Simulation summary

- ZnAl<sub>2</sub>SnAs<sub>4</sub> (I-42m, tetragonal): PET-OMat-S (machine-learned potential) G<sub>VRH</sub> 36.59 GPa, E<sub>VRH</sub> 91.00 GPa, elastic constant C<sub>11</sub> 92.30 GPa, elastic constant C<sub>12</sub> 43.25 GPa, elastic constant C<sub>13</sub> 42.28 GPa, elastic constant C<sub>33</sub> 92.00 GPa
- Cu2CdSiSe4 (Pmn21), +6.75% shear strain between [100] and [001]: r2SCAN meta-GGA (remark: without LO-TO splitting) highest phonon wavenumber at q = 0 (without LO–TO splitting) 414 cm⁻¹
- LaRuIrB<sub>2</sub> (I-4m2, tetragonal), same cell size and shape as LaRuCoB<sub>2</sub>: PBEsol+DMFT largest screened d-shell local moment in the paramagnetic phase 0.074 μ_B, max. d-shell μ<sub>inst</sub> 1.481 μ_B, m*/m<sub>band</sub> 1.043
- MgPb<sub>2</sub>ZnTe<sub>4</sub> (R3m, rhombohedral): DFT-LDA harmonic mean of the directional hole effective masses 0.499 m₀
- ScAlWO<sub>6</sub> (P312, trigonal): r2SCAN meta-GGA electron band mass 1.25 m₀
- Hg<sub>3</sub>Zn<sub>3</sub>S<sub>4</sub>Se<sub>2</sub> (P3m1, trigonal): DFT (PBEsol) (remark: without LO-TO splitting) highest phonon wavenumber at q = 0 (without LO–TO splitting) 324 cm⁻¹
- Hf<sub>4</sub>PdHg (P4/mmm, tetragonal): r2SCAN meta-GGA V/N 20.4 Å3/atom
- BaAuGe (P6<sub>3</sub>/mmc, hexagonal): DFT (PBEsol) heat of formation -0.66 eV atom⁻¹
- MgY<sub>2</sub>Ag (P4mm, tetragonal): N12 V/N 25.0 Å3/atom
- CdS (R3m, rhombohedral), (0001) plane strained biaxially by +1.5%: DFT (PBEsol) elastic strain energy 3.301 meV atom⁻¹, mean in-plane normal stress in the tension-positive convention 1.418 GPa
- LaZr<sub>2</sub>Ir<sub>2</sub> (I4/mmm, tetragonal), at p = 2 GPa: DFT (PBEsol) density of states within about 0.2 eV of the Fermi energy 0.711 states/eV per atom
- chalcopyrite Ga<sub>0.5</sub>Al<sub>0.5</sub>N, (100) plane strained biaxially by +0.8%: r2SCAN meta-GGA elastic strain energy 1.067 meV atom⁻¹, mean in-plane normal stress in the tension-positive convention 2.244 GPa
- ordered Sn<sub>0.25</sub>Si<sub>0.25</sub>Ge<sub>0.5</sub> (P3m1, trigonal), at p = 1.5 GPa: r2SCAN meta-GGA density of states within about 0.2 eV of the Fermi energy 0.051 states/eV per atom
- GeBi<sub>4</sub>Te<sub>7</sub> (P-3m1, trigonal), (0001) plane strained biaxially by -2%: HLE17 calculated band gap 1.12 eV [expt.: unstrained GeBi4Te7 (P-3m1): band gap = 0.21 eV (electrical resistivity)]
- Al<sub>2</sub>NP (Pmc2<sub>1</sub>, orthorhombic): HSE06 hybrid DFT electron band mass 0.26 m₀
- AlB<sub>4</sub>N<sub>5</sub> (R3m, rhombohedral), at p = 10 GPa: DFT (PBEsol) (remark: without LO-TO splitting) highest phonon wavenumber at q = 0 (without LO–TO splitting) 1277 cm⁻¹
- In<sub>2</sub>Al<sub>2</sub>PAs<sub>3</sub> (R3m, rhombohedral): DFT-LDA V/N 24.3 Å3/atom
- FrLi<sub>3</sub>S<sub>2</sub> (P-3m1, trigonal), (10-10) plane strained biaxially by +2%: DD-PBE0 calculated minimum direct band gap 5.123 eV
- MgGa (P-6m2, hexagonal): r2SCAN meta-GGA unit-cell parameter a 3.156 Å, length of lattice vector c 4.456 Å, D<sub>calc</sub> 4.062 g/cc, mean nearest-neighbor separation 2.878 Å
- Ti<sub>2</sub>ZnPb (P4/mmm, tetragonal): r2SCAN+rVV10 density of states within about 0.2 eV of the Fermi energy 0.687 states/eV per atom, mean Fermi velocity ⟨v<sub>F</sub>⟩ 3.963 10⁵ m/s
- Pd<sub>4</sub>AuCuSn<sub>2</sub> (Amm2, orthorhombic): r2SCAN+rVV10 density of states within about 0.2 eV of the Fermi energy 0.415 states/eV per atom
- Mg<sub>2</sub>ScNbO<sub>6</sub> (R3, rhombohedral): optB86b-vdW calculated band gap 3.75 eV
- TiNbMn<sub>4</sub> (F-43m, cubic): DFT (PBEsol) density of states within about 0.2 eV of the Fermi energy 1.420 states/eV per atom, spin polarization near E<sub>F</sub> -0.10 %, G<sub>VRH</sub> 66.00 GPa, E<sub>VRH</sub> 179.8 GPa, elastic constant C<sub>11</sub> 284.1 GPa, elastic constant C<sub>12</sub> 183.6 GPa
- Mn3Si (Fm-3m), -3.6% uniaxial strain along [001]: WC density of states within about 0.2 eV of the Fermi energy 1.082 states/eV per atom, mean Fermi velocity ⟨v<sub>F</sub>⟩ 1.740 10⁵ m/s, spin polarization near E<sub>F</sub> 62.21 %, largest atomic spin magnetic moment 2.039 μ_B [expt.: unstrained Mn3Si (Heusler type, Fm-3m): ordered moment = 0.2 μB (for Mn, Mn II site, approximate)]